Formula  Symmetry  Case  Theory  Remark  Result  experiment
MgCdRh8Zn4Si2  I4/mmm  -  HISS  -  N(E) within ~0.4 eV of E_F 0.228 states/eV per atom  -
GeAsSe  Pnna, orthorhombic  +3% strain applied along the [100] axis  r2SCAN+D3(BJ)  -  longest Se–X distance (X = first-shell neighbor) 2.383 angstrom; average lateral strain -1.242 %  -
ordered Sc0.4In0.4Ga0.2N  R-3m, rhombohedral  -  PET-OMat-S (machine-learned potential)  -  bulk modulus B_0 179 GPa  -
ordered In0.5Ga0.5S0.5Te0.5  Ima2, orthorhombic  external pressure of 1.5 GPa  DFT (r2SCAN)  -  a 6.753 angstrom; unit-cell parameter b 7.699 angstrom; c lattice constant 8.109 angstrom; ρ_calc 5.423 g/cc; ⟨d_NN⟩ 2.737 angstrom; minimum first-shell coordination distance d_min of Ga 3.161 angstrom  -
VCrCl4I2  C2/m, monoclinic  -  r2SCAN+rVV10  not the ground state  net magnetic moment μ 0.62 Bohr magnetons per atom  -
Ta4NbV3Fe4  P2/m, monoclinic  -  PET-OMat-S (machine-learned potential)  without LO-TO splitting  maximum zone-center phonon frequency (no LO-TO splitting) 367 cm-1  -
La3Cu7Pd2  R-3m, rhombohedral  -  DFT-PBEsol  -  ΔE_f -0.25 eV per atom  -
germanium tetrahydride (GeH4)  I-43m, cubic  -  GLLB-SC  doubtful  hole conductivity effective mass (directional harmonic mean) 1.616 m₀  -
LiGaO2  R-3m  -  optB88-vdW  -  calculated E_gap 2.55 eV  LiGaO2 (orthorhombic, Pna21): band gap = 5.6 eV
Ga2Al4Sb3As3  P3m1  -  DFT (LDA)  -  calculated E_gap 0.32 eV  -
CaCu2O3  Pmmn, orthorhombic  +1.5% strain applied along the [100] axis  DFT-PBEsol  -  mean atomic volume 12.1 A^3/atom  -
Hf2PtS2Se4  Cm  +2% uniaxial strain along [001], other dimensions held  GW (G0W0 from PBEsol)  -  calculated E_gap 1.51 eV  -